Simulation summary

Formula, Case, Functional, Remark, Intrinsic coercive field from the path's steepest slope (forward) [MV/cm], Intrinsic coercive field from the path's steepest slope (backward) [MV/cm]
"HfO₂:(Sc,Mo) in the polar Pca2₁ phase, on 6.25% and 3.12% of cation sites respectively", "unstressed, a single quasi-random Hf₂₉Sc₂MoO₆₄ supercell, uniform P reversal in which polar and spacer layers trade places", DFT (LDA), the same calculation in r2SCAN+rVV10 missed its lab check; another path to the same state is lower; real films switch at far lower fields, 19.0, 19.7
Lu-doped polar orthorhombic ZrO₂ (Pca2₁) with Lu on 6.25% of cation sites and charge-compensating vacancies on 1.56% of O sites, "(001)-oriented film at 0% epitaxial strain, biaxial, one Zr₃₀Lu₂O₆₃ special quasirandom structure, uniform switching through the Pbcm phase, oxygen ions passing through the cation planes", DFT (LDA), the same calculation in r2SCAN+rVV10 missed its lab check; real films switch at far lower fields, 16.6, 15.6